Computed values

Bi incorporated on the Pb sublattice (Bi_Pb) (site 1 of 3) in Pb6Se5Te [P-3m1] (1 in 18) was studied in DFT-LDA (remark: doubtful: it includes the strain energy of another functional's geometry), where its substitution energy equals 0.76 eV.
A (11-20)-oriented surface of NbTaC [P3m1] (6.2 Å film) was studied in HSE (remark: doubtful: it includes the strain energy of another functional's geometry), where its surface energy equals 3.68 J/m2.
Within rev-vdW-DF2, a two-dimensional crystal of tolbachite (CuCl2) [C2/m] (3 layers) is found to have a cleavage energy of 0.22 J/m2.
Within r²SCAN, NiCo2Fe3Mn6 [Cm] is found to have a volume of 10.1 Å³/atom.
ZnTi3N [R-3m] was studied in HISS, where its density of states within about 0.4 eV of the Fermi level equals 0.472 states/eV per atom.
Hf3N4 [Pnma] was studied in PET-OMAD-S+D3(BJ) (machine-learned potential), where its formation energy equals -1.89 eV/atom.
Within GGA-PBEsol, a (100)-oriented surface of Ga3CuBa [I4mm] (4.4 Å film) is found to have a surface energy of 0.90 J/m2.
A (101) thin film of Ga2Co4Mn2C (about 8 Å thick (on the ordered crystal's own axes), with Rh for the outermost Co) was studied in GGA-PBEsol, where its mean distance to the nearest neighbour equals 2.060 Å, its height between the outermost atoms equals 7.364 Å and its distance from a replaced site to the nearest atom of the rest of the film equals 2.020 Å.
Th3Pt4 [R-3] was studied in SCAN (remark: doubtful: it includes the strain energy of another functional's geometry), where its formation energy equals -1.43 eV/atom.
A (100)-oriented surface of ZnSrO2 [Pna21] (9.4 Å film) was studied in r²SCAN, where its electron affinity equals 1.36 eV.
Within GGA-PBEsol, a neutral N vacancy (4-fold site) in Li3H3N2 [Pm] (32-atom cell) (remark: doubtful) is found to have a net spin moment of the cell of 0.333 μB and a largest spin moment on one atom of 0.012 μB.
Within r²SCAN, a two-dimensional crystal of RhSbSe4 [C2/m] (3 layers) is found to have a calculated band gap of 0.87 eV.
Within GGA-PBEsol, Fe2RuIr8 [C2/m] (remark: not the ground state) is found to have a density of 19.59 g/cm³, a mean distance to the nearest neighbour of 2.647 Å, a lattice constant a of 8.437 Å, a lattice constant b of 3.779 Å, a lattice constant c of 9.649 Å and a β of the conventional cell of 105.3 °.
Within GAM, Zr2Cu2P3 [P-1] is found to have a density of states within about 0.4 eV of the Fermi level of 0.373 states/eV per atom.
A (001) thin film of Au2Ca4Sr (about 8 Å thick (on the ordered crystal's own axes), with Mg for the outermost Ca) was studied in r²SCAN, where its work function equals 2.82 eV.
Within r²SCAN, Ga4BP5 [I-4m2] is found to have a lattice constant a of 3.705 Å and a lattice constant c of 26.79 Å.
LiCdInSe3 [Cm] was studied in HSE, where its shortest distance between two atoms equals 2.509 Å.
Ge incorporated on the C sublattice (Ge_C) (next to 4 W) in TiW2SiC4 [P3m1] (1 in 16) was studied in WC (remark: doubtful: the average over energy may be far from the value at the Fermi level itself, and can even change the other way), where its density of states within about 0.4 eV of the Fermi level equals 0.468 states/eV per atom.
A neutral W vacancy (next to 6 Ta and 2 W) in Ta3W5 [Im-3m] (32-atom cell, W-rich) was studied in PET-MAD-S 1.6 (machine-learned potential), where its formation energy equals 2.78 eV.
Within DSH, Ga substituting for B in YbBO3 [R-3c] (1 in 8) (remark: 4f levels left out) is found to have a calculated widest gap near the Fermi level of 8.268 eV and a calculated gap between filled and empty levels of 8.268 eV.
Within GGA-PBEsol, a neutral C interstitial in TiTaCu [P4/nmm] (24-atom cell, from the pure elements) is found to have a formation energy of -0.80 eV.
V2W3N5 [Cm] was studied in HSEsol, where its density of states within about 0.4 eV of the Fermi level equals 0.416 states/eV per atom.
Within DD-RSH-CAM, F substituting for O (3-fold site) in NiZnGeO4 [Cmcm] (12.5% F) (remark: not the ground state) is found to have a calculated widest gap near the Fermi level of 1.671 eV, a calculated gap between filled and empty levels of 0.993 eV, a net spin moment of the cell of 3 μB and a largest spin moment on one atom of 1.855 μB.
A neutral Ga vacancy in MnCoGa2 [P4/mmm] (32-atom cell, from the pure elements) was studied in GGA-PBEsol, where its formation energy equals 2.25 eV.